{"compound": "Ag2PdAl", "space_group": "Pmma", "method": "r2SCAN", "net magnetic moment μ [μB per atom]": 0.00}